Computed values

Task: estimate the r2SCAN+rVV10 result for amorphous Hf55Si36Ta9 oxide (remark: a learned potential made the glass).
Answer: isochoric specific heat capacity from harmonic phonons at 100 K 0.138 J/g·K, isochoric specific heat capacity from harmonic phonons at 150 K 0.205 J/g·K, isochoric specific heat capacity from harmonic phonons at 200 K 0.259 J/g·K, isochoric specific heat capacity from harmonic phonons at 250 K 0.302 J/g·K, isochoric specific heat capacity from harmonic phonons at room temperature 0.335 J/g·K and isochoric specific heat capacity from harmonic phonons at 400 K 0.382 J/g·K

Task: estimate the r2SCAN+rVV10 result for amorphous Si83Mg17 oxynitride with 67% N (remark: a learned potential made the glass).
Answer: isochoric specific heat capacity from harmonic phonons at 100 K 0.199 J/g·K, isochoric specific heat capacity from harmonic phonons at 150 K 0.357 J/g·K, isochoric specific heat capacity from harmonic phonons at 200 K 0.499 J/g·K, isochoric specific heat capacity from harmonic phonons at 250 K 0.622 J/g·K, isochoric specific heat capacity from harmonic phonons at room temperature 0.724 J/g·K and isochoric specific heat capacity from harmonic phonons at 400 K 0.876 J/g·K

Task: estimate the r2SCAN+rVV10 result for Si₀.₄₂₈₆N₀.₅₇₁₄ glass (remark: a learned potential made the glass).
Answer: isochoric specific heat capacity from harmonic phonons at 500 K 0.951 J/g·K and isochoric specific heat capacity from harmonic phonons at 600 K 1.02 J/g·K

Task: estimate the r2SCAN+rVV10 result for In₂O₃-SiO₂ glass (molar ratio 61.3:38.7) (remark: a learned potential made the glass).
Answer: isochoric specific heat capacity from harmonic phonons at 100 K 0.178 J/g·K, isochoric specific heat capacity from harmonic phonons at 150 K 0.257 J/g·K, isochoric specific heat capacity from harmonic phonons at 200 K 0.319 J/g·K, isochoric specific heat capacity from harmonic phonons at 250 K 0.366 J/g·K, isochoric specific heat capacity from harmonic phonons at room temperature 0.402 J/g·K and isochoric specific heat capacity from harmonic phonons at 400 K 0.449 J/g·K

Q: What does r2SCAN+rVV10 give for Sc₂O₃-Al₂O₃-HfO₂ glass (molar ratio 27.9:27.1:45) (remark: a learned potential made the glass)?
A: The isochoric specific heat capacity from harmonic phonons at 500 K is 0.556 J/g·K and the isochoric specific heat capacity from harmonic phonons at 600 K is 0.578 J/g·K.

Q: What does DFT-r2SCAN give for glassy W₇₆Al₁₈Nb₆ (remark: a learned potential made the glass; some cells are partly ordered)?
A: The isochoric specific heat capacity from harmonic phonons at 500 K is 0.162 J/g·K and the isochoric specific heat capacity from harmonic phonons at 600 K is 0.163 J/g·K.

Task: estimate the r2SCAN+rVV10 result for TiO₂-SiO₂-Nb₂O₅ glass (molar ratio 87:9.3:3.6) (remark: a learned potential made the glass).
Answer: isochoric specific heat capacity from harmonic phonons at 100 K 0.233 J/g·K, isochoric specific heat capacity from harmonic phonons at 150 K 0.381 J/g·K, isochoric specific heat capacity from harmonic phonons at 200 K 0.501 J/g·K, isochoric specific heat capacity from harmonic phonons at 250 K 0.591 J/g·K, isochoric specific heat capacity from harmonic phonons at room temperature 0.660 J/g·K and isochoric specific heat capacity from harmonic phonons at 400 K 0.750 J/g·K

Task: estimate the r2SCAN+rVV10 result for As₃₁Sb₂₆S₂₅Se₁₈ glass (remark: a learned potential made the glass).
Answer: isochoric specific heat capacity from harmonic phonons at 100 K 0.218 J/g·K, isochoric specific heat capacity from harmonic phonons at 150 K 0.263 J/g·K, isochoric specific heat capacity from harmonic phonons at 200 K 0.286 J/g·K, isochoric specific heat capacity from harmonic phonons at 250 K 0.298 J/g·K, isochoric specific heat capacity from harmonic phonons at room temperature 0.305 J/g·K and isochoric specific heat capacity from harmonic phonons at 400 K 0.313 J/g·K

Q: What does r2SCAN+rVV10 give for SiO₂-La₂O₃ glass (molar ratio 84.4:15.6) (remark: a learned potential made the glass)?
A: The isochoric specific heat capacity from harmonic phonons at 500 K is 0.663 J/g·K and the isochoric specific heat capacity from harmonic phonons at 600 K is 0.700 J/g·K.

Q: What does r2SCAN+rVV10 give for amorphous Si56B32Mg12 oxide (remark: a learned potential made the glass)?
A: The isochoric specific heat capacity from harmonic phonons at 100 K is 0.289 J/g·K, the isochoric specific heat capacity from harmonic phonons at 150 K is 0.446 J/g·K, the isochoric specific heat capacity from harmonic phonons at 200 K is 0.580 J/g·K, the isochoric specific heat capacity from harmonic phonons at 250 K is 0.694 J/g·K, the isochoric specific heat capacity from harmonic phonons at room temperature is 0.791 J/g·K and the isochoric specific heat capacity from harmonic phonons at 400 K is 0.942 J/g·K.

Task: estimate the DFT-r2SCAN result for amorphous W49Zn29Al22 (remark: a learned potential made the glass; some cells are partly ordered).
Answer: isochoric specific heat capacity from harmonic phonons at 100 K 0.134 J/g·K, isochoric specific heat capacity from harmonic phonons at 150 K 0.169 J/g·K, isochoric specific heat capacity from harmonic phonons at 200 K 0.186 J/g·K, isochoric specific heat capacity from harmonic phonons at 250 K 0.196 J/g·K, isochoric specific heat capacity from harmonic phonons at room temperature 0.202 J/g·K and isochoric specific heat capacity from harmonic phonons at 400 K 0.208 J/g·K

Task: estimate the r2SCAN+rVV10 result for In₂O₃/Ga₂O₃-doped SnO₂ glass (15.2 mol% In₂O₃ and 6.1 mol% Ga₂O₃) (remark: a learned potential made the glass).
Answer: isochoric specific heat capacity from harmonic phonons at 100 K 0.159 J/g·K, isochoric specific heat capacity from harmonic phonons at 150 K 0.237 J/g·K, isochoric specific heat capacity from harmonic phonons at 200 K 0.298 J/g·K, isochoric specific heat capacity from harmonic phonons at 250 K 0.343 J/g·K, isochoric specific heat capacity from harmonic phonons at room temperature 0.377 J/g·K and isochoric specific heat capacity from harmonic phonons at 400 K 0.419 J/g·K

Task: estimate the r2SCAN+rVV10 result for Te₆₃Ge₃₇ glass (remark: a learned potential made the glass).
Answer: isochoric specific heat capacity from harmonic phonons at 500 K 0.230 J/g·K and isochoric specific heat capacity from harmonic phonons at 600 K 0.231 J/g·K

Q: What does r2SCAN+rVV10 give for Al₂O₃-CaO glass (molar ratio 39.9:60.1) (remark: a learned potential made the glass)?
A: The isochoric specific heat capacity from harmonic phonons at 500 K is 0.926 J/g·K and the isochoric specific heat capacity from harmonic phonons at 600 K is 0.965 J/g·K.

Task: estimate the r2SCAN+rVV10 result for Te₆₀As₃₅Se₅ glass (remark: a learned potential made the glass).
Answer: isochoric specific heat capacity from harmonic phonons at 500 K 0.231 J/g·K and isochoric specific heat capacity from harmonic phonons at 600 K 0.232 J/g·K

Task: estimate the r2SCAN+rVV10 result for SiO₂-CaO-ZnO-B₂O₃ glass (molar ratio 66.7:14.8:12.7:5.8) (remark: a learned potential made the glass).
Answer: isochoric specific heat capacity from harmonic phonons at 500 K 0.901 J/g·K and isochoric specific heat capacity from harmonic phonons at 600 K 0.955 J/g·K

Q: What does r2SCAN+rVV10 give for Ge₄₄Se₃₀Si₂₆ glass (remark: a learned potential made the glass)?
A: The isochoric specific heat capacity from harmonic phonons at 100 K is 0.226 J/g·K, the isochoric specific heat capacity from harmonic phonons at 150 K is 0.288 J/g·K, the isochoric specific heat capacity from harmonic phonons at 200 K is 0.324 J/g·K, the isochoric specific heat capacity from harmonic phonons at 250 K is 0.346 J/g·K, the isochoric specific heat capacity from harmonic phonons at room temperature is 0.359 J/g·K and the isochoric specific heat capacity from harmonic phonons at 400 K is 0.374 J/g·K.

Q: What does DFT-r2SCAN give for glassy Co₇₃Fe₁₅B₁₂ (remark: a learned potential made the glass)?
A: The isochoric specific heat capacity from harmonic phonons at 100 K is 0.231 J/g·K, the isochoric specific heat capacity from harmonic phonons at 150 K is 0.320 J/g·K, the isochoric specific heat capacity from harmonic phonons at 200 K is 0.371 J/g·K, the isochoric specific heat capacity from harmonic phonons at 250 K is 0.401 J/g·K, the isochoric specific heat capacity from harmonic phonons at room temperature is 0.420 J/g·K and the isochoric specific heat capacity from harmonic phonons at 400 K is 0.441 J/g·K.

Q: What does r2SCAN+rVV10 give for SiO₂-P₂O₅ glass (molar ratio 95.8:4.2) (remark: a learned potential made the glass)?
A: The isochoric specific heat capacity from harmonic phonons at 100 K is 0.264 J/g·K, the isochoric specific heat capacity from harmonic phonons at 150 K is 0.411 J/g·K, the isochoric specific heat capacity from harmonic phonons at 200 K is 0.536 J/g·K, the isochoric specific heat capacity from harmonic phonons at 250 K is 0.642 J/g·K, the isochoric specific heat capacity from harmonic phonons at room temperature is 0.732 J/g·K and the isochoric specific heat capacity from harmonic phonons at 400 K is 0.871 J/g·K.

Task: estimate the r2SCAN+rVV10 result for Si₀.₄₃C₀.₃₆H₀.₂₁ glass (density 2.448 g/cm³) (remark: a learned potential made the glass).
Answer: isochoric specific heat capacity from harmonic phonons at 100 K 0.185 J/g·K, isochoric specific heat capacity from harmonic phonons at 150 K 0.360 J/g·K, isochoric specific heat capacity from harmonic phonons at 200 K 0.529 J/g·K, isochoric specific heat capacity from harmonic phonons at 250 K 0.679 J/g·K, isochoric specific heat capacity from harmonic phonons at room temperature 0.806 J/g·K and isochoric specific heat capacity from harmonic phonons at 400 K 0.992 J/g·K

Q: What does DFT-r2SCAN give for glassy Fe₂₅Ga₇₅ (remark: a learned potential made the glass)?
A: The isochoric specific heat capacity from harmonic phonons at 500 K is 0.369 J/g·K and the isochoric specific heat capacity from harmonic phonons at 600 K is 0.372 J/g·K.

Task: estimate the r2SCAN+rVV10 result for Si₀.₈₄B₀.₁₆O₀.₃₆N₁.₀₄ glass (remark: a learned potential made the glass).
Answer: isochoric specific heat capacity from harmonic phonons at 100 K 0.180 J/g·K, isochoric specific heat capacity from harmonic phonons at 150 K 0.333 J/g·K, isochoric specific heat capacity from harmonic phonons at 200 K 0.476 J/g·K, isochoric specific heat capacity from harmonic phonons at 250 K 0.602 J/g·K, isochoric specific heat capacity from harmonic phonons at room temperature 0.711 J/g·K and isochoric specific heat capacity from harmonic phonons at 400 K 0.879 J/g·K

Q: What does r2SCAN+rVV10 give for SiO₂-Al₂O₃ glass (molar ratio 83.7:16.3) (remark: a learned potential made the glass)?
A: The isochoric specific heat capacity from harmonic phonons at 500 K is 0.981 J/g·K and the isochoric specific heat capacity from harmonic phonons at 600 K is 1.04 J/g·K.

Task: estimate the r2SCAN+rVV10 result for ZnO-SnO₂-Ga₂O₃ glass (molar ratio 51.1:40.2:8.7) (remark: a learned potential made the glass).
Answer: isochoric specific heat capacity from harmonic phonons at 100 K 0.193 J/g·K, isochoric specific heat capacity from harmonic phonons at 150 K 0.280 J/g·K, isochoric specific heat capacity from harmonic phonons at 200 K 0.347 J/g·K, isochoric specific heat capacity from harmonic phonons at 250 K 0.397 J/g·K, isochoric specific heat capacity from harmonic phonons at room temperature 0.433 J/g·K and isochoric specific heat capacity from harmonic phonons at 400 K 0.479 J/g·K

Q: What does r2SCAN+rVV10 give for S₇₆Si₂₄ glass (remark: a learned potential made the glass)?
A: The isochoric specific heat capacity from harmonic phonons at 500 K is 0.744 J/g·K and the isochoric specific heat capacity from harmonic phonons at 600 K is 0.760 J/g·K.

Q: What does r2SCAN+rVV10 give for Si₀.₇₆Al₀.₂₄O₁.₄₆N₀.₂₈ glass (remark: a learned potential made the glass)?
A: The isochoric specific heat capacity from harmonic phonons at 100 K is 0.237 J/g·K, the isochoric specific heat capacity from harmonic phonons at 150 K is 0.394 J/g·K, the isochoric specific heat capacity from harmonic phonons at 200 K is 0.528 J/g·K, the isochoric specific heat capacity from harmonic phonons at 250 K is 0.642 J/g·K, the isochoric specific heat capacity from harmonic phonons at room temperature is 0.738 J/g·K and the isochoric specific heat capacity from harmonic phonons at 400 K is 0.881 J/g·K.

Task: estimate the r2SCAN+rVV10 result for amorphous Si65La30B5 oxide (remark: a learned potential made the glass).
Answer: isochoric specific heat capacity from harmonic phonons at 500 K 0.644 J/g·K and isochoric specific heat capacity from harmonic phonons at 600 K 0.679 J/g·K

Q: What does r2SCAN+rVV10 give for Te₆₈Si₂₀In₁₂ glass (remark: a learned potential made the glass)?
A: The isochoric specific heat capacity from harmonic phonons at 500 K is 0.230 J/g·K and the isochoric specific heat capacity from harmonic phonons at 600 K is 0.231 J/g·K.

Q: What does r2SCAN+rVV10 give for HfO₂-La₂O₃-SiO₂ glass (molar ratio 64.8:11.7:23.5) (remark: a learned potential made the glass)?
A: The isochoric specific heat capacity from harmonic phonons at 100 K is 0.136 J/g·K, the isochoric specific heat capacity from harmonic phonons at 150 K is 0.199 J/g·K, the isochoric specific heat capacity from harmonic phonons at 200 K is 0.249 J/g·K, the isochoric specific heat capacity from harmonic phonons at 250 K is 0.286 J/g·K, the isochoric specific heat capacity from harmonic phonons at room temperature is 0.314 J/g·K and the isochoric specific heat capacity from harmonic phonons at 400 K is 0.352 J/g·K.

Task: estimate the r2SCAN+rVV10 result for SiO₂-Al₂O₃ glass (molar ratio 76.5:23.5) (remark: a learned potential made the glass).
Answer: isochoric specific heat capacity from harmonic phonons at 500 K 0.985 J/g·K and isochoric specific heat capacity from harmonic phonons at 600 K 1.05 J/g·K

Task: estimate the r2SCAN+rVV10 result for Al₂O₃-SiO₂-TiO₂-BaO glass (molar ratio 29:45.2:16.8:9) (remark: a learned potential made the glass).
Answer: isochoric specific heat capacity from harmonic phonons at 500 K 0.849 J/g·K and isochoric specific heat capacity from harmonic phonons at 600 K 0.896 J/g·K

Task: estimate the DFT-r2SCAN result for glassy Co₅₈P₂₅B₁₂Fe₅ (remark: a learned potential made the glass).
Answer: isochoric specific heat capacity from harmonic phonons at 500 K 0.510 J/g·K and isochoric specific heat capacity from harmonic phonons at 600 K 0.520 J/g·K